[B3LYP-D4/C-PCM with no outer waters] [Ge(H2PO4)(OH)(H2O)](aq), trigonal pyramidal, singlet, ligand bound by 1 phosphoryl O, protonated at phosphoryl O ×2; ligand, in any protonation state: phosphate: Ge–O(phosphoryl) bond length = 1.950 angstrom, Ge–OH bond length = 1.875 angstrom, Ge–O(water) bond distance = 2.191 angstrom